Simulation summary

- decomposition of surface-bound Ir(CH<sub>2</sub>CHCH<sub>2</sub>)(CO)<sub>3</sub> to surface-bound Ir(CH<sub>2</sub>CHCH)(CO)<sub>3</sub> and H on Ir(211) with 7.7 coadsorbed CO per nm², slab cell with a surface area of 1.82 nm²: RPBE//rev-vdW-DF2 (remark: only an estimate, as no saddle converged) transition-state energy relative to the gas-phase reactant 1.96 eV
- elementary step HCOOH* → HCOO* + H* on O-covered Ru(0001) with 5.9 preadsorbed O atoms per nm², slab cell with a surface area of 1.02 nm²: r2SCAN+rVV10//rev-vdW-DF2 (remark: the same calculation in rev-vdW-DF2 missed its lab check on clean surfaces' barriers; any barrier to entering the layer is left out) transition-state energy relative to the gas-phase reactant -0.60 eV
- dissociation CH<sub>3</sub>CH(CH<sub>3</sub>)OH* → CH<sub>3</sub>CH(CH<sub>3</sub>)O* + H* on the Mo(110) surface precovered with 1.1 toluene molecules per nm², slab cell with a surface area of 1.75 nm²: optB88-vdW//rev-vdW-DF2 (remark: the same calculation in rev-vdW-DF2 missed its lab check on clean surfaces' barriers; any barrier to entering the layer is left out) transition-state energy relative to the gas-phase reactant -0.71 eV
- surface reaction CH<sub>3</sub>CH<sub>2</sub>I(ads) → CH<sub>3</sub>CHI(ads) + H(ads) on Cp-covered Rh(111) (1.9 Cp nm⁻²), slab cell with a surface area of 1.57 nm²: optB88-vdW//rev-vdW-DF2 (remark: the same calculation in rev-vdW-DF2 missed its lab check on clean surfaces' barriers; any barrier to entering the layer is left out; only an estimate, as no saddle converged; a reactant or product has no intact minimum; further bonds break past the saddle) transition-state energy relative to the gas-phase reactant -0.70 eV
- reaction HCl* → Cl* + H* on Ni-terminated δ-Ni2Si(100) (axes b < a < c) precovered with 5.7 Cl per nm², slab cell with a surface area of 1.05 nm²: r2SCAN+rVV10//rev-vdW-DF2 (remark: the same calculation in rev-vdW-DF2 missed its lab check on clean surfaces' barriers; any barrier to entering the layer is left out) transition-state energy relative to the gas-phase reactant -0.57 eV
- the reaction ScCp2Cl* → Sc(cyclo[CCHCHCHCH])CpCl* + H* on Al/Sc-terminated Al3Sc(111) precovered with 10.3 Sc per nm², 2.03 nm² cell: rev-vdW-DF2 (remark: this method missed its lab check on clean surfaces' barriers; the surface itself rearranges) transition-state energy relative to the gas-phase reactant -3.18 eV
- surface reaction SiF<sub>3</sub>CH<sub>3</sub>* → SiF<sub>2</sub>CH<sub>3</sub>* + F* over ZrSi<sub>2</sub>(021), Si-terminated, axes c < a < b: RPBE//rev-vdW-DF2 (remark: DFT didn't follow the whole path) transition-state energy relative to the gas-phase reactant 0.91 eV
- transfer of one chlorine atom from SiCl<sub>4</sub>* to the surface, leaving SiCl<sub>3</sub>*, on NiSi(111) (Ni/Si-terminated, 1.7 preadsorbed CH<sub>2</sub>CHCH<sub>2</sub>/nm²), slab cell with a surface area of 1.16 nm²: RPBE//rev-vdW-DF2 (remark: DFT didn't follow the whole path) transition-state energy relative to the gas-phase reactant 1.11 eV, coverage-induced shift of the transition-state energy from its clean-surface value, both relative to the gas phase 0.06 eV
- cleavage of TiF<sub>4</sub>* into TiF<sub>3</sub>* + F* on an Al<sub>3</sub>Ti(110) slab terminated by Al and pre-covered by 7.1 CH<sub>3</sub> per nm², slab cell with a surface area of 1.4 nm²: optB88-vdW//rev-vdW-DF2 (remark: the same calculation in rev-vdW-DF2 missed its lab check on clean surfaces' barriers; the layer has a lower arrangement that the search missed; counts from the reactant's rearranged layer; the top may be too high, as its layer is in a higher form than the reactant's; the search may have missed a lower arrangement of the layer; the layer is metastable) transition-state energy relative to the gas-phase reactant -0.15 eV, coverage-induced shift of the transition-state energy from its clean-surface value, both relative to the gas phase 1.30 eV
- the reaction Si2Cl6* → 2 SiCl3* on Si-terminated NbSi2(10-12) precovered with 6.5 CH3 per nm², 1.53 nm² cell: optB88-vdW//rev-vdW-DF2 (remark: the same calculation in rev-vdW-DF2 missed its lab check on clean surfaces' barriers; the surface itself rearranges; the layer rearranges into a higher form than its reference, and a lower one may exist; may include a further rebuilding of the surface; any barrier to entering the layer is left out; further bonds break past the saddle) transition-state energy relative to the gas-phase reactant 1.03 eV
- reaction Co(iPr-amd)2* → Co(CH3CH(CH2)NC(CH3)NCH(CH3)CH3)(iPr-amd)* + H* on Co/Si-terminated CoSi(100) precovered with 3.8 I per nm², 1.56 nm² cell, iPr-amd: N,N'-diisopropylacetamidinate: RPBE//rev-vdW-DF2 (remark: the barrier may be too high, as the path starts above the reactants' lowest state; the search may have missed a lower arrangement of the layer; any barrier to entering the layer is left out; may be bound too weakly, as this method favours another spin) transition-state energy relative to the gas-phase reactant 2.10 eV
- the reaction MoO2Br2* → MoO2Br* + Br* on Si-terminated Mo3Si(110) precovered with 3.7 N(CH3)2 per nm², 1.35 nm² cell: RPBE//rev-vdW-DF2 (remark: the barrier may be too high, as the path starts above the reactants' lowest state; the layer rearranges into a higher form than its reference, and a lower one may exist; the search may have missed a lower arrangement of the layer) transition-state energy relative to the gas-phase reactant 0.74 eV, coverage-induced shift of the transition-state energy from its clean-surface value, both relative to the gas phase 1.80 eV
- SiH<sub>2</sub>I<sub>2</sub>(ads) → SiH<sub>2</sub>I(ads) + I(ads) on Si-terminated CoSi<sub>2</sub>(111), acac-precovered at 3.4 nm⁻², 1.49 nm² cell, acac: acetylacetonate: r2SCAN+rVV10//rev-vdW-DF2 (remark: the same calculation in rev-vdW-DF2 missed its lab check on clean surfaces' barriers; the layer has a lower arrangement that the search missed; the surface itself rearranges; counts from the reactant's rearranged layer; the top may be too high, as its layer is in a higher form than the reactant's; the barrier may be too low, as DFT didn't follow the whole path; a lower path may have been missed) transition-state energy relative to the gas-phase reactant 0.91 eV
- reaction Ni(iPr-amd)2* → Ni(CH3CH(CH3)NC(CH3)NC(CH3)CH3)(iPr-amd)* + H* on Al/Ni-terminated NiAl(110) precovered with 0.6 iPr-amd per nm², 1.64 nm² cell, iPr-amd: N,N'-diisopropylacetamidinate: r2SCAN+rVV10//rev-vdW-DF2 (remark: the same calculation in rev-vdW-DF2 missed its lab check on clean surfaces' barriers; any barrier to entering the layer is left out) transition-state energy relative to the gas-phase reactant -0.68 eV
- reaction Cu(hfac)(cod)* → Cu(cod)* + hfac* on Al-terminated θ-CuAl2(001) precovered with 15.9 Al per nm², 1.83 nm² cell, cod: 1,5-cyclooctadiene, hfac: hexafluoroacetylacetonate: rev-vdW-DF2 (remark: this method missed its lab check on clean surfaces' barriers; the saddle has no imaginary mode on a rigid slab) transition-state energy relative to the gas-phase reactant -2.74 eV
- reaction SiH3N(CH3)2* → N(CH3)2* + SiH3* on Si-terminated MnP-type RhSi(011) (axes b < a < c) precovered with 3.8 PF3 per nm², slab cell with a surface area of 1.58 nm²: rev-vdW-DF2 (remark: this method missed its lab check on clean surfaces' barriers; the barrier may be far too high, as the path may not begin at the reactant's lowest pose; only an estimate, as no saddle converged) transition-state energy relative to the gas-phase reactant -0.48 eV, coverage-induced shift of the transition-state energy from its clean-surface value, both relative to the gas phase 0.58 eV